Calculated properties

Ce₆Mg₂₃C in No. 225 by r2SCAN → site moments (Ce) 0.98 μB, site moments (C) -0.11 μB
CaNb(BO3)2 in R-3 by r2SCAN → site moments (Nb) 0.49 μB
Zr₂Cr₃Si in No. 63 by r2SCAN → site moments (Zr) -0.23 μB
CrFe₁₄Ir in No. 65 by r2SCAN → site moments (Cr) -2.80 μB, site moments (Ir) 0.70 μB
CsCaZnF₆ in No. 12 by r2SCAN → site moments (Zn) 0.28 μB
TlPbTiBr6 in P1 by r²SCAN+U+rVV10 → site moments (Ti) 0.87 μB
InVCl₄ in No. 15 by r²SCAN+U+rVV10 → site moments (V) 1.77 μB
Co₃Ni₁₂Pt in No. 123 by r2SCAN → site moments (Pt) 0.31 μB